Compound; Space group; System; Functional; Remark; Result
free pair of neutral potassium and nickel atoms; -; lowest electronic state found; scalar-relativistic r²SCAN; -; "E(HOMO) at a distance of 1.1 Å -3.40 eV; E(HOMO) at a distance of 1.2 Å -3.30 eV; E(HOMO) at a distance of 1.3 Å -3.21 eV; E(HOMO) at a distance of 1.4 Å -3.16 eV; E(HOMO) at a distance of 1.5 Å -3.14 eV; E(HOMO) at a distance of 1.6 Å -3.17 eV"
the aqueous oxidation of the Si-Si bond of SiH(SiH3)2-SiH3 (a cluster model of silicon) by ClO⁻; -; 3 further explicit waters, etchant at 1 mol/L, one-step oxidation; LC-ωPBE-D3(BJ)/SMD//B3LYP-D4; this method missed its lab check; "G_rel of the reactant complex (RC) at 25 °C, with the infinitely separated reactants set to zero 42.2 kJ mol⁻¹; Gibbs energy of the transition state relative to the separated reactants (2 Si-O bonds form, Si-Si breaks and O-Cl breaks, 25 °C) 77.2 kJ/mol; ΔG(separated reactants → product complex) at 25 °C -431.2 kJ mol⁻¹"
GaN(0001), with three Cl for every four top Ga atoms; -; etch step *GaCl + *N + HF(g) + H2O(g) → *GaCl-F + *N-H + H2O(g) (HF splitting its H-F bond over GaCl and N, with H2O as the proton's relay), at a site where one N atom starts bonded to Ga at 1.93, Ga at 1.94, Ga at 1.95, Ga at 1.98 Å, 1.05 nm² cell; rev-vdW-DF2//r²SCAN+rVV10; "not checked against measurements; a higher saddle may lie on the way; other bonds change too; the polar slab has an unscreened field; the product isn't quite the equation's; the saddle covers only a later part of the step; the saddle covers only part of the step"; reverse activation energy from the adsorbed products 0.92 eV
Cu; Fm-3m; Si-O pair (Si on Cu's site and interstitial O), 108-site supercell; PBEsol on rescaled r²SCAN geometries; not checked against measurements; maximum binding energy among the configurations examined (attraction positive) 0.646 eV
the gas-phase dissociative ionization e⁻ + SnHEt → SnEt⁺ + H + 2 e⁻; -; -; ωB97M-V//ωB97X-D3(BJ); not checked against measurements; thermochemical threshold at 0 K 9.27 eV
HF-mediated Si–O bond scission in the SiO₂ model cluster Si(OH)₃-OSiH₃ in water; -; no further explicit waters, etchant at 1 mol/L, associative path; r²SCAN-D4/SMD//B3LYP-D4; this method missed its lab check; "G_rel of the reactant complex (RC) at 25 °C, with the infinitely separated reactants set to zero 4.7 kJ mol⁻¹; relative Gibbs energy of TS1 (Si-F bond forming and H transfer, 25 °C, separated reactants taken as zero) 89.9 kJ mol⁻¹; ΔG(separated reactants → intermediate adduct) at 25 °C 1.9 kJ mol⁻¹; Gibbs energy of the Si–O cleavage/H-transfer transition state TS2 at 25 °C relative to the reactants at infinite separation 82.3 kJ mol⁻¹; ΔG(separated reactants → product complex) at 25 °C -10.5 kJ mol⁻¹"
amorphous Si₃N₄ slab terminated by NH₂ (4.3 nm⁻²) and NH (4.3 nm⁻²); -; "C atom (in CH3; bonded to 3 H, and to Si of the surface) of reacted InMe3 (split into C2H6In (on N) and CH3 (on Si)), coverage 0.86 per nm²"; PBEsol ΔSCF on r²SCAN+rVV10 geometries; "its lab check passed, but had no case like this; one small patch, and a learned potential made the glass; the surface is metastable, as it has a lower form; other products may be lower"; C 1s core-level binding energy (CLBE, from the surface's pre-adsorption vacuum level, aligned to one measured peak) 288.31 eV
heavily doped Ge (Fd-3m) with Bi substituting for 0.781% of the host atoms (3.4×10²⁰ cm⁻³); -; periodic array of neutral dopants, at the undoped r2SCAN lattice, no spin-orbit coupling, conduction band edge taken at L; DFT-r2SCAN; not checked against measurements; "height of the Fermi level above the conduction band bottom for rigid-band doping of the pure crystal to the same free-electron density 0.291 eV; density of states at the Fermi energy for a rigid-band model of the pristine host with equal electron density 1.9e+21 per eV per cm³"
the Σ35 (513)[11-2] symmetric tilt grain boundary in rock-salt HfN; -; -; DFT-PBEsol; not checked against measurements; work of separation of the interface 3.09 J/m^2
InGaZnO4; P2/m; interstitial As, with its cations ordered, in the lowest form on its migration path; DFT-r2SCAN; "a rival form or path lies close; not checked against measurements"; "lowest eigenvalue of the elastic dipole tensor in charge state +3, with the Fermi level at the VBM (positive for lattice expansion) 16.0 eV; intermediate principal double-force moment of the defect (elastic dipole, positive = expansive), charge +3, Fermi level at the top of the valence band 25.1 eV; maximum principal elastic dipole, charge +3, E_F − E_VBM = 0 (positive for expansion) 49.6 eV"
the reaction Ti(CH3NCH2)(N(CH3)2)2(Cp)* → Ti(N(CH3)2)2(Cp)* + CH3NCH2* on Si-terminated C54-TiSi2(111); -; -; RPBE//rev-vdW-DF2; this method puts whole depositions too far uphill; ΔE_rxn (species adsorbed separately) -0.27 eV
orthorhombic NiNbP; Pnma; r2SCAN structure, axes b < a < c; LAK + Boltzmann transport with a constant relaxation time; "the same calculation in r2SCAN missed its lab check on Hall coefficients for a constant mean free path; the mean Hall coefficient's sign depends on the scattering that is assumed"; "ordinary Hall effect (OHE) coefficient in a weak a-axis magnetic field at 295 K (negative for electrons) 2.93 ×10⁻¹⁰ m³/C; low-field ordinary Hall constant at 295 K for a field applied along the b direction (positive if hole-like) 12.4 ×10⁻¹⁰ m³/C; low-field ordinary Hall coeff. (295 K, B ∥ c, n-type negative) -31.2 ×10⁻¹⁰ m³/C; orientationally averaged weak-field ordinary Hall coefficient at 295 K -5.29 ×10⁻¹⁰ m³/C"
monoclinic HfO2; P21/c; interstitial Mo, net spin 1 μB at charge +5 and 2 μB at charge +4; HISS; "the spin is unsure; an unsure charge correction; the host also self-traps holes; such values missed their lab check"; "classical (Franck-Condon) emission energy for radiative hole capture at charge +4 0.57 eV; vertical photoionization energy for hole emission from charge state +5 2.64 eV"
Cu in place of one Si atom 4.6 Å below the Si-terminated NiSi2(111) surface; -; -; r²SCAN+rVV10 on rescaled rev-vdW-DF2 geometries; the same calculation in rev-vdW-DF2 missed its lab check on pure metals; substitution energy of Cu for Si relative to bulk Cu and bulk Si -0.27 eV
the aqueous conversion of [Cu(C6H5O2)(H2O)3]⁺ (square pyramidal, doublet, ligand bound by 1 phenolic O and 1 phenolic OH, protonated at coordinated phenolic O) to [Cu(C6H5O2)(H2O)4]⁺ (square pyramidal, doublet, ligand bound by 1 phenolic O, protonated at phenolic O); -; "balanced by liquid water; ligand, in any protonation state: catecholate"; LC-ωPBE-D3(BJ)/SMD//B3LYP-D4 with no outer waters; not checked against measurements; Gibbs energy change under standard-state conditions at 25 °C 10.6 kJ mol⁻¹
clean NiAl(110) surface; -; "surface Ni atom (bonded to 6 Al and 3 Ni, and to 2 C of the adsorbate; level with the adsorbate-free surface's top heavy atom) beside intact adsorbed thiophene, coverage 1.08 per nm²"; PBEsol ΔSCF on r²SCAN+rVV10 geometries; its lab check passed, but had no case like this; "nickel 2p3/2 electron binding energy below the Fermi level after calibration against a single experimental peak 853.01 eV; Ni 2p3/2 binding energy shift relative to the substrate peak 0.14 eV"